Computed values

## SnP (space group P-6m2)
PBE+D3 results
DOS within ~0.2 eV of E_F: 0.382 states/eV per atom
average electron speed at the Fermi level: 10.49 10⁵ m/s

## 3C-SiC, at 2.5 GPa
GGA-PBE results
static k value: 10.2
observed: SiC (β, F-43m) at ambient pressure: static permittivity = 9.72 (300 K)

## Y2Se2HI (space group Pmm2)
DFT-LDA results
remark: doubtful: the gap is so narrow that the bands may be crossed or inverted
computed minimum direct band gap: 0.300 eV

## BaSrMg4Bi4 (space group P-3m1), +2.4% uniaxial strain along [1-100]
GLLB-SC results
hole conductivity effective mass (directional harmonic mean): 0.151 m₀

## Ni2LiAg3H4 (space group Amm2)
GGA-PBE results
computed band gap E_g: 0.00 eV

## B3NPAs (space group Cm)
GFN1-xTB (tight binding) results
hole conductivity effective mass (directional harmonic mean): 0.220 m₀
Voigt–Reuss–Hill shear modulus: 115.4 GPa
modulus of elasticity (Hill average): 291.9 GPa
Voigt-Reuss-Hill Poisson ratio ν_VRH: 0.265
hardness (Vickers, empirical estimate): 17.43 GPa

## CdZnS2 (space group Cm), +0.5% strain applied along the [001] axis
DFT-LDA results
volume per atom: 21.4 Å³ per atom

## TiN, +2.25% equibiaxial strain in (001), other strain components zero
PET-OMAD-S (machine-learned potential) results
E(ε) − E(0): 19.59 meV atom⁻¹
average in-plane normal stress (+ tensile, − compressive): 13.85 GPa